Calculated properties

Crystal & Space group & Case & Theory & Result \\
\hline
Cd5Hg3S8 & P3m1 & -3% biaxial strain in the (0001) plane & Stillinger-Weber (force field) & E(ε) − E(0) 18.88 meV per atom; average in-plane stress (tensile positive) -4.201 GPa \\
CaY2SnO6 & R3 & +3% biaxial strain in the (10-10) plane & r2SCAN+rVV10 & E(ε) − E(0) 16.02 meV per atom; average in-plane stress (tensile positive) 6.134 GPa \\
AuPS$_{2}$ & Cm & +1.6% uniaxial deformation along [001] & r2SCAN+D4 & E(ε) − E(0) 0.833 meV per atom; uniaxial stress (+ tensile, − compressive) 0.827 GPa \\
Ga$_{3}$AlPAs$_{3}$ & R3m & (11$\bar{2}$0)-plane biaxial strain: +2.4% & DFT-PBEsol & E(ε) − E(0) 12.14 meV per atom; average in-plane stress (tensile positive) 3.571 GPa \\
AuC2N3 & Cmcm & +1.2% biaxial strain in the (001) plane & r2SCAN+D3(BJ) & E(ε) − E(0) 0.423 meV per atom; average in-plane stress (tensile positive) 0.402 GPa \\
Ca$_{2}$AuGa$_{3}$ & Cm & uniaxially strained by -2.4% along [001], zero transverse strain & MACE-MPA-0 (machine-learned potential) & E(ε) − E(0) 2.958 meV per atom; uniaxial stress (+ tensile, − compressive) -1.861 GPa \\
GaAl$_{3}$N$_{3}$P & Amm2 & uniaxially strained by -1.5% along [010], zero transverse strain & DFT-PBEsol & E(ε) − E(0) 2.701 meV per atom; uniaxial stress (+ tensile, − compressive) -4.493 GPa \\
2H-SiC & P6$_{3}$mc & [1$\bar{1}$00], [0001] shear strain component = +1.5% & DFT-r2SCAN & E(ε) − E(0) 1.202 meV per atom; shear component of the stress tensor 2.487 GPa \\